Compound, Space group, Theory, B0 [GPa]
Rh2CuSn, P4/mmm, GGA-PBEsol, 201
CaZnSe2, R-3m, GGA-PBEsol, 64
CaMgIn2, Fm-3m, SevenNet-0 (machine-learned potential), 35
In5GaAs4Sb2, C222, MACE-MPA-0+D3(BJ) (machine-learned potential), 53
Ti3ReCo2, P4/mmm, GGA-PBEsol, 208
Nb3C2, R-3c, PET-OMAD-S (machine-learned potential), 243
La2Ni3Si, P-6m2, SevenNet-l3i5 (machine-learned potential), 91
Mo2RhPt, Pmmm, GGA-PBEsol, 300